Simulation summary

HSE run on RbIn₄ (I4/mmm, #139) finished: density of states within about 0.2 eV of the Fermi level = 0.308 states/eV per atom
HSE run on MoPt2 (Immm), -0.8% biaxial strain in the (100) plane finished: theoretical band gap = 0.00 eV
r²SCAN run on CdZn₃SeTe₃ (R3m, #160) finished: density = 5.590 g/cm³, mean distance to the nearest neighbour = 2.581 Å, lattice constant a = 8.637 Å, lattice constant c = 10.63 Å, mean distance from Zn to its 4 nearest neighbours = 2.616 Å
GGA-PBEsol run on Nb3SnS8 (P-3m1) finished: density of states within about 0.4 eV of the Fermi level = 0.461 states/eV per atom